{"compound": "*RuOF4 → *RuOF3 + *F on Ru(0001) predosed with zinc to 15.7 atoms nm⁻²", "system": "1.02 nm² cell", "method": "r2SCAN+rVV10//rev-vdW-DF2", "remark": "the same calculation in rev-vdW-DF2 missed its lab check on clean surfaces' barriers; an adsorbed state may be short-lived; the barrier may be far too high, as the path may not begin at the reactant's lowest pose", "activation barrier from the adsorbed reactant [eV]": 0.23}
{"compound": "tmeda* → CH3N(CH2)CH2CH2N(CH3)CH3* + H* on Co/Si-terminated CoSi2(110)", "system": "tmeda: tetramethylethylenediamine", "method": "r2SCAN+rVV10//rev-vdW-DF2", "remark": "the same calculation in rev-vdW-DF2 missed its lab check", "activation barrier from the adsorbed reactant [eV]": 0.99, "energy of the transition state relative to the gas-phase reactant [eV]": -0.72}
{"compound": "reaction Al(N(CH3)2)2(Me-amd)* → Al(N(CH3)2)(Me-amd)* + N(CH3)2* on Al-terminated Ni2Al3(10-11)", "system": "Me-amd: N,N'-dimethylacetamidinate", "method": "r2SCAN+rVV10//rev-vdW-DF2", "remark": "the same calculation in rev-vdW-DF2 missed its lab check; the barrier may be far too high, as the path may not begin at the reactant's lowest pose", "activation barrier from the adsorbed reactant [eV]": 0.92, "energy of the transition state relative to the gas-phase reactant [eV]": -2.50}
{"compound": "Ni(PF3)4* → Ni(PF3)3* + PF3* on Cl-precovered (5.2 nm⁻²) Ni/Si-terminated NiSi(111)", "system": "1.54 nm² cell", "method": "RPBE//rev-vdW-DF2", "remark": "the barrier may be too high, as the path starts above the reactants' lowest state; the layer rearranges into a higher form than its reference, and a lower one may exist; the search may have missed a lower arrangement of the layer; the reactant is unbound in this method, so this means little", "activation barrier from the adsorbed reactant [eV]": 1.64}
{"compound": "the reaction Al(N(CH3)2)3Cl* → Al(N(CH3)2)3* + Cl* on Al-terminated NiAl(100)", "method": "RPBE//rev-vdW-DF2", "remark": "DFT didn't follow the whole path", "activation barrier from the adsorbed reactant [eV]": 0.32}
{"compound": "surface reaction CH2CH_ads → CH2C_ads + H_ads on single-crystal Ir(100)", "method": "RPBE//rev-vdW-DF2", "activation barrier from the adsorbed reactant [eV]": 0.75}
{"compound": "Al(C2H5)3* → Al(C2H5)2* + C2H5* on F-precovered (9.8 nm⁻²) Al/Ir-terminated IrAl(110)", "system": "1.02 nm² cell", "method": "RPBE//rev-vdW-DF2", "remark": "the surface itself rearranges; an adsorbed state may be short-lived; it may split as it lands; the layer has a lower arrangement that the search missed; the saddle has no imaginary mode on a rigid slab; the search may have missed a lower arrangement of the layer; may include a further rebuilding of the surface", "activation barrier from the adsorbed reactant [eV]": 0.02}
{"compound": "Rh(acac)2* → Rh(CH3C(O)CHC(CH2)O)(acac)* + H* on Rh(100)", "system": "acac: acetylacetonate", "method": "rev-vdW-DF2", "remark": "this method missed its lab check", "activation barrier from the adsorbed reactant [eV]": 0.31}
{"compound": "reaction Hf(MeCp)(CH3)* → Hf(CH3)* + (MeCp)* on Si-terminated HfSi(210) (axes b < c < a)", "method": "r2SCAN+rVV10//rev-vdW-DF2", "remark": "the same calculation in rev-vdW-DF2 missed its lab check", "activation barrier from the adsorbed reactant [eV]": 2.47}
{"compound": "the reaction SiI2OH* → SiI2* + OH* on Si-terminated Mo5Si3(110)", "method": "optB88-vdW//rev-vdW-DF2", "remark": "the same calculation in rev-vdW-DF2 missed its lab check", "activation barrier from the adsorbed reactant [eV]": 0.55}
{"compound": "decomposition of surface-bound SiH3Cl to surface-bound SiH2Cl and H on Si-terminated PtSi(011) (b < a < c) bearing an Pt precoverage of 17.7 per nm²", "system": "1.58 nm² cell", "method": "RPBE//rev-vdW-DF2", "remark": "an adsorbed state may be short-lived; it may split as it lands; the path may rise further; only an estimate, as no saddle converged; further bonds break past the saddle; the reactant is unbound in this method, so this means little; the top lies below the separated reactants or products", "activation barrier from the adsorbed reactant [eV]": -0.01}
{"compound": "the reaction MoOBr3* → MoBr3* + O* on Si-terminated hexagonal MoSi2(10-11)", "method": "r2SCAN+rVV10//rev-vdW-DF2", "remark": "the same calculation in rev-vdW-DF2 missed its lab check; the surface itself rearranges; further bonds break past the saddle", "activation barrier from the adsorbed reactant [eV]": 0.95}
{"compound": "reaction IrCl(CO)3* → IrCl(CO)2* + CO* on Si-terminated IrSi(011) (axes b < a < c) precovered with 7.6 Cl per nm²", "system": "1.57 nm² cell", "method": "r2SCAN+rVV10//rev-vdW-DF2", "remark": "the same calculation in rev-vdW-DF2 missed its lab check on clean surfaces' barriers; a bond is so stretched that an adsorbate may be little more than its pieces; the layer rearranges into a higher form than its reference, and a lower one may exist; an adsorbed state may be short-lived; it may split as it lands", "activation barrier from the adsorbed reactant [eV]": 0.35}
{"compound": "AlH(CH3)I(ads) → AlH(CH3)(ads) + I(ads) on Al/Cu-terminated θ-CuAl2(101)", "method": "optB88-vdW//rev-vdW-DF2", "remark": "the same calculation in rev-vdW-DF2 missed its lab check; the saddle has no imaginary mode on a rigid slab", "activation barrier from the adsorbed reactant [eV]": 0.04, "energy of the transition state relative to the gas-phase reactant [eV]": -1.59}
{"compound": "the reaction Ta((CH3)3CN)(HN(CH3)2)(N(CH3)2)2(NH)* → Ta((CH3)3CN)(N(CH3)2)2(NH)* + HN(CH3)2* on N-terminated ε-TaN(10-11)", "method": "r2SCAN+rVV10//rev-vdW-DF2", "remark": "the same calculation in rev-vdW-DF2 missed its lab check; only an estimate, as no saddle converged", "activation barrier from the adsorbed reactant [eV]": 0.64}
{"compound": "the reaction CH2CCH* → CH2* + CHC* on Hf/N-terminated HfN(100)", "method": "r2SCAN+rVV10//rev-vdW-DF2", "remark": "the same calculation in rev-vdW-DF2 missed its lab check", "activation barrier from the adsorbed reactant [eV]": 1.14}
{"compound": "HBr(ads) → Br(ads) + H(ads) on Mo3Si(110) (Si termination) with 7.4 Br nm⁻² preadsorbed", "system": "1.35 nm² cell", "method": "rev-vdW-DF2", "remark": "this method missed its lab check on clean surfaces' barriers; the layer rearranges into a higher form than its reference, and a lower one may exist", "activation barrier from the adsorbed reactant [eV]": 1.03, "reverse activation barrier from the separately adsorbed products [eV]": 1.12, "energy of the transition state relative to the gas-phase reactant [eV]": 0.77}
{"compound": "Al(CH3)3* → Al(CH3)2* + CH3* on F-precovered (11.9 nm⁻²) Al/Rh-terminated RhAl(110)", "system": "1.01 nm² cell", "method": "rev-vdW-DF2", "remark": "this method missed its lab check on clean surfaces' barriers; the surface itself rearranges; the layer rearranges into a lower form than its reference; an adsorbed state may be short-lived; it may split as it lands; the layer has a lower arrangement that the search missed; the saddle has no imaginary mode on a rigid slab; counts from the reactant's rearranged layer; may include a further rebuilding of the surface", "activation barrier from the adsorbed reactant [eV]": 0.05}
{"compound": "surface reaction Ti(CH2)Cl3_ads → TiCl3_ads + CH2_ads at the Si/Ti-terminated (0001) surface of Ti5Si3", "method": "r2SCAN+rVV10//rev-vdW-DF2", "remark": "the same calculation in rev-vdW-DF2 missed its lab check; run without spin, with rev-vdW-DF2's change with spin added; the program warned about an electronic state", "activation barrier from the adsorbed reactant [eV]": 0.16}
{"compound": "reaction MoH2Cp2* → MoH2(cyclo[CCHCHCHCH])(Cp)* + H* on Mo(110) precovered with 10.3 CO per nm²", "system": "1.75 nm² cell", "method": "rev-vdW-DF2", "remark": "this method missed its lab check on clean surfaces' barriers; an adsorbate's ring lies on the surface, and has nearly left its metal; an adsorbed state may be short-lived; the barrier may be far too high, as the path may not begin at the reactant's lowest pose", "activation barrier from the adsorbed reactant [eV]": 1.19}
{"compound": "surface reaction Al(CH3)Cl_ads → AlCl_ads + CH3_ads at the Al/Ru-terminated (110) surface of RuAl", "method": "rev-vdW-DF2", "remark": "this method missed its lab check", "activation barrier from the adsorbed reactant [eV]": 0.16}
{"compound": "the reaction TiCpCl3* → Ti(cyclo[CCHCHCHCH])Cl3* + H* on Al-terminated Al3Ti(110) precovered with 7.1 CH3 per nm²", "system": "1.4 nm² cell", "method": "rev-vdW-DF2", "remark": "this method missed its lab check on clean surfaces' barriers; an adsorbed state may be short-lived; the layer has a lower arrangement that the search missed; the search may have missed a lower arrangement of the layer; the layer is metastable", "activation barrier from the adsorbed reactant [eV]": 2.11}
{"compound": "the reaction Al(CH3CH(CH2)CH3)(hfac)* → Al(hfac)* + CH3CH(CH2)CH3* on Al/Cu-terminated η2-CuAl(001) (axes b < c < a)", "system": "hfac: hexafluoroacetylacetonate", "method": "r2SCAN+rVV10//rev-vdW-DF2", "remark": "the same calculation in rev-vdW-DF2 missed its lab check", "activation barrier from the adsorbed reactant [eV]": 1.92}
{"compound": "the reaction H2* → 2 H* on Co/Si-terminated CoSi(100) precovered with 17.9 H per nm²", "system": "1.17 nm² cell", "method": "optB88-vdW//rev-vdW-DF2", "remark": "the same calculation in rev-vdW-DF2 missed its lab check on clean surfaces' barriers; getting through the layer probably has a higher barrier", "activation barrier from the adsorbed reactant [eV]": 0.24, "reverse activation barrier from the separately adsorbed products [eV]": 0.11, "energy of the transition state relative to the gas-phase reactant [eV]": 0.16}
{"compound": "HCl* → Cl* + H* on Si-terminated tetragonal WSi2(112) with 8.0 Cl/nm² precoverage", "system": "1.24 nm² cell", "method": "r2SCAN+rVV10//rev-vdW-DF2", "remark": "the same calculation in rev-vdW-DF2 missed its lab check on clean surfaces' barriers; the surface itself rearranges; the layer rearranges into a lower form than its reference; the layer has a lower arrangement that the search missed; counts from the reactant's rearranged layer; may include a further rebuilding of the surface", "activation barrier from the adsorbed reactant [eV]": 0.59}
{"compound": "reaction TiCpCl3* → Ti(cyclo[CCHCHCHCH])Cl3* + H* on Al-terminated γ-TiAl(110) precovered with 5.8 C2H5 per nm²", "system": "1.37 nm² cell", "method": "optB88-vdW//rev-vdW-DF2", "remark": "the same calculation in rev-vdW-DF2 missed its lab check on clean surfaces' barriers; the surface itself rearranges; may include a further rebuilding of the surface", "activation barrier from the adsorbed reactant [eV]": 2.81, "energy of the transition state relative to the gas-phase reactant [eV]": 2.02}
{"compound": "Co(CO)2(ads) → Co(CO)(ads) + CO(ads) on CoAl(110) (Al/Co termination, Al precoverage 13.2 nm⁻²)", "system": "0.91 nm² cell", "method": "optB88-vdW//rev-vdW-DF2", "remark": "the same calculation in rev-vdW-DF2 missed its lab check on clean surfaces' barriers", "activation barrier from the adsorbed reactant [eV]": 0.63, "reverse activation barrier from the separately adsorbed products [eV]": 1.11, "energy of the transition state less that on the clean surface, both relative to the gas [eV]": -0.72}
{"compound": "reaction Si2H6* → 2 SiH3* on Ru/Si-terminated CsCl-type RuSi(110) precovered with 3.1 PF3 per nm²", "system": "0.97 nm² cell", "method": "r2SCAN+rVV10//rev-vdW-DF2", "remark": "the same calculation in rev-vdW-DF2 missed its lab check on clean surfaces' barriers; an adsorbate has partly split; it may split as it lands; the barrier may be too low, as DFT didn't follow the whole path", "activation barrier from the adsorbed reactant [eV]": 1.08}
{"compound": "reaction CH3* → CH2* + H* on Ni-terminated δ-Ni2Si(100) (axes b < a < c) precovered with 7.6 CH3 per nm²", "system": "1.05 nm² cell", "method": "RPBE//rev-vdW-DF2", "remark": "the layer rearranges into a higher form than its reference, and a lower one may exist; the search may have missed a lower arrangement of the layer", "activation barrier from the adsorbed reactant [eV]": 0.63, "reverse activation barrier from the separately adsorbed products [eV]": 0.28, "energy of the transition state less that on the clean surface, both relative to the gas [eV]": 1.45}
{"compound": "Al(CH3)ClF* → Al(CH3)Cl* + F* on the Al-terminated D0₂₃ ZrAl3(110) surface", "method": "r2SCAN+rVV10//rev-vdW-DF2", "remark": "the same calculation in rev-vdW-DF2 missed its lab check", "activation barrier from the adsorbed reactant [eV]": 0.58, "energy of the transition state relative to the gas-phase reactant [eV]": -1.60}
{"compound": "reaction AlH3(N(CH3)3)* → AlH2(N(CH3)3)* + H* on Al-terminated Al3Ta(110) precovered with 3.6 N(CH3)2 per nm²", "system": "1.4 nm² cell", "method": "RPBE//rev-vdW-DF2", "remark": "an adsorbed state may be short-lived; the layer rearranges into a higher form than its reference, and a lower one may exist; only an estimate, as no saddle converged; the reactant is unbound in this method, so this means little", "activation barrier from the adsorbed reactant [eV]": 0.56}